First-principles data

Task: estimate the r2SCAN+rVV10 result for Sr₂LaAgTe₄ (space group No. 10).
Answer: band centre from the valence band top (filled shells, Te 5s) -10.35 eV, electrons per atom (filled shells, Te 5p) 5.0 and band centre from the valence band top (filled shells, Te 5p) -1.95 eV

Task: estimate the r2SCAN+rVV10 result for RbLiCeCl₆ (space group No. 163).
Answer: band centre from the valence band top (filled shells, Cl 3p) -0.86 eV

Task: estimate the r²SCAN result for Mn₂SnS₄ (space group No. 65).
Answer: band centre from the valence band top (filled shells, S 3p) -3.00 eV

Q: What does r2SCAN+rVV10 give for Y₂In₃PuTe₆ (space group No. 12)?
A: The band centre from the valence band top (filled shells, Pu 5f) is -1.15 eV, the electrons per atom (filled shells, Te 5s) is 1.7, the band centre from the valence band top (filled shells, Te 5s) is -11.29 eV, the electrons per atom (filled shells, Te 5p) is 4.5 and the band centre from the valence band top (filled shells, Te 5p) is -2.85 eV.

Task: estimate the r2SCAN+U+rVV10 result for TlAgMnBr₄ (space group No. 11).
Answer: band centre from the valence band top (filled shells, Mn 3d) -3.33 eV, electrons per atom (filled shells, Br 4p) 5.5 and band centre from the valence band top (filled shells, Br 4p) -2.12 eV

Q: What does r2SCAN+rVV10 give for Ga₂Te₂S (space group No. 9)?
A: The band centre from the valence band top (filled shells, Te 5p) is -2.94 eV, the electrons per atom (filled shells, S 3p) is 4.5 and the band centre from the valence band top (filled shells, S 3p) is -4.21 eV.

Task: estimate the r2SCAN+rVV10 result for Cd₂Sn₂Sb₃P (space group No. 5).
Answer: band centre from the valence band top (filled shells, Sb 5s) -9.30 eV, electrons per atom (filled shells, Sb 5p) 3.8, band centre from the valence band top (filled shells, Sb 5p) -2.43 eV, electrons per atom (filled shells, P 3p) 4.1 and band centre from the valence band top (filled shells, P 3p) -3.09 eV

Q: What does r2SCAN+rVV10 give for Cs₂Li₂CeS₄ (space group No. 12)?
A: The band centre from the valence band top (filled shells, S 3p) is -1.25 eV.